{"compound": "amorphous Ga-Zn oxide (Ga:Zn = 5:1)", "system": "O atom (bonded to 2 Ga and 1 Zn; 3.27 Å from the defect) at an O vacancy holding two H (charge 0; as two H on metals; the missing O was bonded to 3 Ga; nearest metals Ga at 1.7 Å, Ga at 1.9 Å, Ga at 2.1 Å, Zn at 2.9 Å and Ga at 3.0 Å)", "method": "LAK on r²SCAN geometries", "remark": "such values missed their lab check; a learned potential made the glass", "C_Q (e²qQ/h) of ¹⁷O [MHz]": 5.65}
{"compound": "non-crystalline In–Ga–Zn oxide with [In]:[Ga]:[Zn] = 4:1:1", "system": "O atom (bonded to 2 In, 1 Ga and 1 Zn at 1.89 to 2.36 Å), melt-quench model no. 6, without defects", "method": "r2SCAN", "remark": "such values missed their lab check; a learned potential made the glass", "C_Q (e²qQ/h) of ¹⁷O [MHz]": 2.46, "η_Q": 0.37}